DFT results

1. tetragonal MgSiAs₂ (001) grown on tetragonal MgGeAs₂ (001), lattice match 2: r²SCAN+rVV10 with HSE06 band edges (remark: not checked against measurements) valence band offset of MgSiAs₂ with respect to MgGeAs₂ -0.21 eV, conduction band offset of MgSiAs₂ with respect to MgGeAs₂ 0.04 eV
2. Al (001)/ReB₂ (11−20) interface: r²SCAN+rVV10 separation work 3.92 J/m², Wad (capped at 2γ_metal) 2.39 J/m², angle of contact 0 degrees, separation between the metal and substrate slabs 1.69 Å
3. trigonal Ta₂N (0001) grown on cubic AlSb (111)B: r²SCAN+rVV10 d_min (film–substrate) 2.75 Å, interface dipole potential step ΔV -0.02 eV
4. hexagonal MnSb (10-10) on orthorhombic SrZrO₃ (001): r²SCAN+rVV10 with HSE06 band edges (remark: this method failed a lab check: a barrier's change between two metals on one substrate) φBn 1.44 eV, φBp 3.86 eV
5. rhombohedral AlF₃ (01-12) grown on InSe (0001) (P-6m2): r²SCAN+rVV10 ideal work of separation (W_sep) 0.19 J/m², d_min (film–substrate) 3.00 Å, interface dipole potential step ΔV 0.08 eV
6. P4/nmm ZrSiS(001) on I-4 ZnGa2Se4(001): r²SCAN+rVV10 (remark: this method failed a lab check: work of separation) ideal work of separation (W_sep) 0.47 J/m²
7. PtSSe/WTeS bilayer: r²SCAN+rVV10 with HSE06 band edges (remark: this method failed a lab check: barrier for holes) valence band offset of WTeS with respect to PtSSe 0.030 eV
8. orthorhombic BaGeO₃ (001) grown on tetragonal CuGaTe₂ (110): r²SCAN+rVV10 with HSE06 band edges valence band offset of BaGeO₃ with respect to CuGaTe₂ -3.26 eV, conduction band offset of BaGeO₃ with respect to CuGaTe₂ 1.05 eV